DFT results

* GaP (F-43m) with Si on 6.25% of the Ga sites (1.5×10²¹ cm⁻³), periodic array of neutral dopants, at the undoped r2SCAN lattice, no spin-orbit coupling: r2SCAN (remark: not checked against measurements) energy of the conduction valley at L relative to the band edge (undoped host) 0.186 eV, change on doping in the energy of the conduction valley at L relative to the band edge -0.042 eV, energy of the conduction valley at Γ relative to the band edge (undoped host) 0.485 eV, change on doping in the energy of the conduction valley at Γ relative to the band edge 0.069 eV